First-principles data

Within LDA, Sn2NiIr7Ge2 (Cm) (remark: doubtful: it includes the strain energy of another functional's geometry) is found to have a mixing enthalpy with respect to C2/m Ir7NiGe4 and C2/m Ir7NiSn4 of 10.30 meV atom⁻¹.